Calculated properties

β-Si3N4, aluminum–oxygen defect pair (Al_Si–O_i), charge 0, spin 1/2, about C1 symmetry, nucleus: Si with 4 N at 1.72 to 1.74 Å, 3.07 Å from the atom with the most spin
functional: HSE06
remark: the isotropic part lacks core polarization
²⁹Si Fermi contact term: 12.5 MHz
²⁹Si dipolar hyperfine coupling T (A∥ = a_iso + 2T): -0.32 MHz

SiO2 (amorphous, surface OH: 4.1 nm⁻²), band of the scissor of CH2 bonded to C and N (mixed with the antisymmetric deformation of CH3 bonded to C; 2 modes per cell) at the reacting site after the step O-H* + O-Hf(NEtMe)3* → (O)2Hf(NEtMe)2* + HNEtMe (earlier: Hf(NEtMe)4 binds at O-H and loses NEtMe as HNEtMe), cell area 1.5 nm²
functional: PBEsol
remark: such values missed their lab check in r2SCAN+rVV10; one small patch, and a learned potential made the glass; the product may have lower forms
ω_harm (intensity-weighted mean): 1403 cm⁻¹

a free-standing (110) film of 6 cation layers cut from tetragonal (P42/nmc) Hf0.5Zr0.5O2, indexed on a 3.6 × 3.6 × 5.2 Å cell, Hf and Zr in alternate planes, with 2 HF taken up on each face per 26 Å² cell
functional: HSE06 on r2SCAN+rVV10 geometries
remark: not checked against measurements; it may have no barrier to the lower form; only metastable
surface energy σ (mean of both faces, relative to the crystal and free HF at 0 K): -0.94 J m-2
ΔE vs. bulk m-phase (P21/c) and free HF at 0 K: -131.9 meV per cation
average adsorption energy E_ads per HF molecule, referenced to the clean slab (negative if favourable): -2.252 eV

decomposition of adsorbed Al(N(CH3)2)(CH3) to adsorbed Al(CH3) and N(CH3)2 on aluminum-terminated Al3Ta(110)
functional: harmonic transition-state theory on optB88-vdW//rev-vdW-DF2
remark: the same calculation in rev-vdW-DF2 missed its lab check on barriers
log10 kf(200 °C) in s⁻¹: 3.2
log10 kf(300 °C) in s⁻¹: 5.0
log10 kf(400 °C) in s⁻¹: 6.2
lg(k_rev/s⁻¹) at 300 °C, site-normalised, unit coverages: 9.2

decomposition of adsorbed Al(C2H5)2 to adsorbed Al(C2H5) and adsorbed C2H5 on Al/Rh-terminated RhAl(110)
functional: rev-vdW-DF2
remark: this method puts whole depositions too far uphill
energy change of the surface reaction, each species adsorbed on its own: -0.21 eV

clean (0001) surface of ruthenium, tricarbonyl(1,3-cyclohexadiene)ruthenium adsorbed on a full inhibitor layer of trimethoxy(propyl)silane (bound by Si(nPr)(OMe)3 → SiC6H15O3* + ½ H2; 1.9 per nm²), 1.57 nm² supercell
functional: optB88-vdW//r2SCAN+rVV10
remark: not checked against measurements; it binds more strongly between the inhibitors
energy of molecular adsorption, with negative values meaning bound: -0.83 eV

amorphous InGaZnO4 with 6.9 OH per 100 Å² of surface, reaction O-H* + Ru(tmm)(CO)3 → O-Ru(CO)3(tmm·H)* (Ru(tmm)(CO)3 = tricarbonyl(trimethylenemethane)ruthenium) at a full inhibitor layer of (dimethylamino)trimethylsilane (bound by SiMe3(NMe2) + H* → SiC3H9* + C2H7N; 3.4 per nm²), 1.16 nm² surface unit cell, gas-phase pressure of 10 Pa
functional: transition-state theory on HSE06-D3(BJ)//r2SCAN+rVV10
remark: not checked against measurements; a surface atom is drawn up, over an unknown barrier; from a constrained structure, not a true saddle; one patch of a glass that a learned potential made; the final products' energy is unknown; the slab has a lower form; with estimated vibrations
log10 of the net rate per site in s⁻¹ at 150 °C, for this reaction in the absence of competing ones: -39.1
log10 of the net rate per site in s⁻¹ at 250 °C, for this reaction in the absence of competing ones: -31.7
log10 of the net rate per site in s⁻¹ at 350 °C, for this reaction in the absence of competing ones: -26.8

fluorite CoSi2 Σ11 (113)[1-10] symmetric tilt boundary with P replacing Si, solute coverage of 1.07 nm⁻²
functional: PBEsol + Landauer transport
remark: the same calculation in r2SCAN missed its lab check on pure metals' clean boundaries; may not be converged
solute contribution to the specific grain boundary resistance: 0.14 fΩ m²
RA: 2.01 fΩ m²
electron reflection coefficient R (mean): 62.0 %
Landauer G/A: 0.3081 ×10¹⁵ S/m²